Simulation summary

PET-OMat-S (machine-learned potential) predicts that a sheet of GaBiSb6Se4Te8 has a mixing enthalpy ΔH<sub>mix</sub> with respect to BiSb<sub>3</sub>Se<sub>2</sub>Te<sub>4</sub> and GaSb<sub>3</sub>Se<sub>2</sub>Te<sub>4</sub> in the same 2D structure of 1.496 meV atom⁻¹.